Al diffusion along the Σ13 (431)[-111] symmetric tilt grain boundary in fcc Cu | DFT-r2SCAN (remark: this method missed its lab check) | segregation energy from its most stable site in bulk Cu (negative if bound): -0.18 eV